First-principles data

Formula & Space group & Case & Method & Remark & Result \\
\hline
beta-Si3N4 & - & phosphorus–phosphorus defect pair (P_Si–P_Si), total spin moment of 1 μB in the +1 charge state and 0 μB in the 0 charge state, with a metastable structure in the 0 charge state & DD-r²SCAN & one charge is never the lowest (negative U); such values missed their lab check & structural relaxation energy of the q = +1 state from the atomic positions of the q = 0 state 1.51 eV; Huang–Rhys S of the final charge state +1 after a vertical transition at the geometry of charge state 0 31; accepting-mode phonon energy ħΩ for charge state +1, along the +1/0 configuration coordinate 44 meV; structural relaxation energy of the q = 0 state from the atomic positions of the q = +1 state 1.47 eV; Huang–Rhys S of the final charge state 0 after a vertical transition at the geometry of charge state +1 31; accepting-mode phonon energy ħΩ for charge state 0, along the +1/0 configuration coordinate 43 meV \\
Si & - & arsenic–zinc defect pair (As_Si–Zn_Si), total magnetization (μB): 1 for q = 0, 0 for q = -1 & HISS & such values missed their lab check & structural relaxation energy of the q = 0 state from the atomic positions of the q = -1 state 0.16 eV; Huang–Rhys S of the final charge state 0 after a vertical transition at the geometry of charge state -1 6.7; accepting-mode phonon energy ħΩ for charge state 0, along the 0/-1 configuration coordinate 24 meV; structural relaxation energy of the q = -1 state from the atomic positions of the q = 0 state 0.20 eV; Huang–Rhys S of the final charge state -1 after a vertical transition at the geometry of charge state 0 6.9; accepting-mode phonon energy ħΩ for charge state -1, along the 0/-1 configuration coordinate 29 meV \\
4H-SiC & P63mc, No. 186 & defect pair of a vanadium-for-silicon substitution and a silicon monovacancy, h and k Si sites, moment 0 μB for q = +1 and 1 μB for q = 0, metastable structure for q = +1 & DFT-HSE06 & the same atoms are lower as another defect; the spin is unsure; may be a broken-symmetry spin state; such values missed their lab check & structural relaxation energy of the q = +1 state from the atomic positions of the q = 0 state 0.24 eV; Huang–Rhys S of the final charge state +1 after a vertical transition at the geometry of charge state 0 3.5; accepting-mode phonon energy ħΩ for charge state +1, along the +1/0 configuration coordinate 56 meV; structural relaxation energy of the q = 0 state from the atomic positions of the q = +1 state 0.28 eV; Huang–Rhys S of the final charge state 0 after a vertical transition at the geometry of charge state +1 4.0; accepting-mode phonon energy ħΩ for charge state 0, along the +1/0 configuration coordinate 60 meV \\
monoclinic HfO2 & P21/c, No. 14 & magnesium–hydrogen defect pair (Mg_Hf–H_i), total magnetization (μB): 1 for q = 0, 0 for q = -1 & DFT-HSE06 & one charge is never the lowest (negative U); from an extrapolated curve; such values missed their lab check & structural relaxation energy of the q = 0 state from the atomic positions of the q = -1 state 1.31 eV; Huang–Rhys S of the final charge state 0 after a vertical transition at the geometry of charge state -1 40 \\
monoclinic Ga2O3 & - & phosphorus-for-oxygen substitution, at the O site with 3 Ga neighbors (average distance 1.91 Å), spin moment 1 μB in the 0 charge state and 0 μB in the -1 charge state & DFT-r2SCAN & one charge is never the lowest (negative U); such values missed their lab check & structural relaxation energy of the q = 0 state from the atomic positions of the q = -1 state 0.99 eV; Huang–Rhys S of the final charge state 0 after a vertical transition at the geometry of charge state -1 32; accepting-mode phonon energy ħΩ for charge state 0, along the 0/-1 configuration coordinate 25 meV; structural relaxation energy of the q = -1 state from the atomic positions of the q = 0 state 1.05 eV; Huang–Rhys S of the final charge state -1 after a vertical transition at the geometry of charge state 0 32; accepting-mode phonon energy ħΩ for charge state -1, along the 0/-1 configuration coordinate 27 meV \\
wurtzite GaN & P63mc & Al on Ga's site next to interstitial H, net spin 1 μB at charge 0 and 0 μB at charge -1 & DFT-HSE06 & one charge is never the lowest (negative U); the pair isn't bound at some charges; such values missed their lab check & structural relaxation energy of the q = 0 state from the atomic positions of the q = -1 state 0.94 eV; Huang–Rhys S of the final charge state 0 after a vertical transition at the geometry of charge state -1 21; accepting-mode phonon energy ħΩ for charge state 0, along the 0/-1 configuration coordinate 42 meV; structural relaxation energy of the q = -1 state from the atomic positions of the q = 0 state 1.12 eV; Huang–Rhys S of the final charge state -1 after a vertical transition at the geometry of charge state 0 22; accepting-mode phonon energy ħΩ for charge state -1, along the 0/-1 configuration coordinate 49 meV \\
Hf1 O4 Zr1 & Pc, No. 7 & strontium-for-hafnium substitution, total magnetization (μB): 2 for q = +2, 1 for q = +1 & DFT-HSE06 & the same atoms are lower as another defect; from an extrapolated curve; such values missed their lab check & structural relaxation energy of the q = +2 state from the atomic positions of the q = +1 state 1.29 eV; Huang–Rhys S of the final charge state +2 after a vertical transition at the geometry of charge state +1 40 \\
corundum (Al2O3) & - & silicon-for-aluminum substitution, total magnetization (μB): 0 for q = +1, 1 for q = 0 & DFT-r2SCAN & one charge is never the lowest (negative U); such values missed their lab check & structural relaxation energy of the q = +1 state from the atomic positions of the q = 0 state 2.81 eV; Huang–Rhys S of the final charge state +1 after a vertical transition at the geometry of charge state 0 43; accepting-mode phonon energy ħΩ for charge state +1, along the +1/0 configuration coordinate 62 meV; accepting-mode phonon energy ħΩ for charge state 0, along the +1/0 configuration coordinate 45 meV; emission bandwidth at 0 K for hole capture by a center of charge 0 0.83 eV \\